Compound  Symmetry  Functional  Highest zone-centre vibrational wavenumber excluding the longitudinal-optical (LO) shift [cm^-1]  Fraction of the full-spectrum IR intensity in the strongest line between 770 and 1250 cm⁻¹ [%]  Band strength A of the most intense infrared absorption within 770–1250 cm⁻¹ [km/mol per formula unit]  Total IR intensity per unit volume between 770 and 1250 cm⁻¹ [km/mol per Å³]
CaSiO$_3$  Pbca, orthorhombic  r2SCAN  1147  12  414  31.85